Computed values

Sr2OTe (P4/nmm, no. 129) (under 2 GPa pressure) was studied in evGW0@r²SCAN, where its calculated direct band gap equals 3.357 eV and its median optical transition energy equals 7.287 eV.
Within r2SCAN, ScPb2PO6 (P4/mmm) is found to have a volume of 12.1 Å3/atom.
Within vdW-DF2, CdAg3 (P63/mmc) is found to have a ΔE_f of -0.01 eV per atom.
Pb2MgZnTe4 (Pm, no. 6) was studied in PBEsol, where its volume equals 36.4 Å3/atom.